First-principles data

Mg5 cluster adsorbed on clean TaC(100), minimum-energy piled-up or vertical arrangement by r2SCAN+rVV10 → shortest Mg-Mg distance within the cluster 3.03 Å, shortest distance to a surface C atom 2.21 Å, net Hirshfeld spin moment on the cluster 0.0 μB, adhesion energy against the free cluster frozen in this shape (positive if bound) 7.01 eV
6-atom Mg nanocluster on the (101) face of α-cristobalite SiO<sub>2</sub> carrying 2.4 Me3SiO groups/nm² and 2.4 OH groups/nm², minimum-energy piled-up or vertical arrangement by r2SCAN+rVV10 (remark: may include a change of the surface itself; an atom lies within the surface) → shortest Mg-Mg distance within the cluster 2.89 Å, shortest distance to a surface O atom 2.13 Å, net Hirshfeld spin moment on the cluster 0.2 μB, adhesion energy against the free cluster frozen in this shape (positive if bound) 0.94 eV
Mg3 cluster adsorbed on clean InP(110), most favorable lying-down configuration by r2SCAN+rVV10 (remark: may include a change of the surface itself; the flat form isn't level) → shortest Mg-Mg distance within the cluster 3.09 Å, shortest distance to a surface P atom 2.53 Å, net Bader charge on the cluster 4.07 e, net Hirshfeld spin moment on the cluster 0.0 μB, adhesion energy against the free cluster frozen in this shape (positive if bound) 5.00 eV